Simulation summary

EAM (force field) predicts that CuCo₂Al₃ (I4/mmm, no. 139) (shear strain of +6.75% between the [100] and [001] directions) has an energy relative to the unstrained cell of 12.52 meV/atom and a shear stress of 4.531 GPa.
MACE-MPA-0 (machine-learned potential) predicts that thortveitite-type In₂Si₂O₇ ([001] axis strained uniaxially by +2%) has an energy relative to the unstrained cell of 1.977 meV/atom and a uniaxial stress, positive in tension of 2.608 GPa.
EAM (force field) gives Ti₂Cu₃ (P4/nmm, no. 129) (shear strain of +1.12% between the [100] and [001] directions) (remark: doubtful: it relaxed to a cell whose proportions differ from the given one's by over 8%) an energy relative to the unstrained cell of 0.395 meV/atom and a shear stress of 0.856 GPa.
DFT (PBEsol) gives TlVF₈ (Amm2, no. 38) (uniaxially strained by +2% along [001], zero transverse strain) an energy relative to the unstrained cell of 0.447 meV/atom and a uniaxial stress, positive in tension of 1.419 GPa.
PET-MAD-S 1.6 (machine-learned potential) predicts that LaAgIn₅ (P4/mmm, no. 123) (biaxially strained by -2.25% in the (001) plane, cell otherwise fixed) has an energy relative to the unstrained cell of 8.715 meV/atom and a mean in-plane stress, positive in tension of -2.577 GPa.
r2SCAN meta-GGA gives MgPb₃Sn₂S₆ (P3m1, no. 156) ((0001) in-plane biaxial strain of -1.5%) an energy relative to the unstrained cell of 3.300 meV/atom and a mean in-plane stress, positive in tension of -1.426 GPa.
PET-OMat-S (machine-learned potential) gives LaY₃Co₂In₂ (Cm, no. 8) ((001) in-plane biaxial strain of -1%) an energy relative to the unstrained cell of 1.419 meV/atom and a mean in-plane stress, positive in tension of -0.933 GPa.
r2SCAN meta-GGA predicts that Cu2CdGeS2Te2 (Fmm2) (+0.75% uniaxial strain along [001]) has an energy relative to the unstrained cell of 0.162 meV/atom and a uniaxial stress, positive in tension of 0.336 GPa.